Calculated properties

- LaCoRhPt3 [Imma]: r2SCAN+rVV10 (remark: not the ground state; doubtful: it includes the strain energy of another functional's geometry) energy of mixing ΔE_mix (reference states: LaRh2Pt3 and LaCo2Pt3, both in space group Cmmm) 23.00 meV atom⁻¹